{"formula": "MnIr₃Ga₂", "sg": "No. 71", "xc": "DFT (r2SCAN)", "total magnetic moment per atom [μB/atom]": 0.00}
{"formula": "Ni₃Mn₂Mo₃N₈", "sg": "No. 8", "xc": "DFT (r2SCAN)", "total magnetic moment per atom [μB/atom]": 0.00}
{"formula": "La₃Cu₃Sb₄", "sg": "No. 220", "xc": "DFT (r2SCAN)", "total magnetic moment per atom [μB/atom]": 0.00}
{"formula": "ZnBe₃O₄", "sg": "No. 121", "xc": "r²SCAN+rVV10", "total magnetic moment per atom [μB/atom]": 0.00}
{"formula": "LaBi14TcO8Se16", "sg": "P4mm", "xc": "r²SCAN+rVV10", "remark": "the magnetic order is undecided", "total magnetic moment per atom [μB/atom]": 0.10}
{"formula": "Pt₁₅MoS₁₆", "sg": "No. 82", "xc": "DFT (r2SCAN)", "total magnetic moment per atom [μB/atom]": 0.00}
{"formula": "LaTiNbO₆", "sg": "No. 19", "xc": "DFT (r2SCAN)", "total magnetic moment per atom [μB/atom]": 0.00}
{"formula": "LaPd₃Al₂", "sg": "No. 191", "xc": "DFT (r2SCAN)", "total magnetic moment per atom [μB/atom]": 0.00}
{"formula": "CaAuC3", "sg": "P-3m1", "xc": "DFT (r2SCAN)", "total magnetic moment per atom [μB/atom]": 0.00}
{"formula": "HoTi₃₁C₃₁H", "sg": "No. 12", "xc": "DFT (r2SCAN)", "remark": "4f moments left out", "total magnetic moment per atom [μB/atom]": 0.00}
{"formula": "Be₂AlSbTe₂", "sg": "No. 36", "xc": "r²SCAN+rVV10", "total magnetic moment per atom [μB/atom]": 0.00}
{"formula": "Al₄Si₄C₇", "sg": "No. 166", "xc": "DFT (r2SCAN)", "total magnetic moment per atom [μB/atom]": 0.00}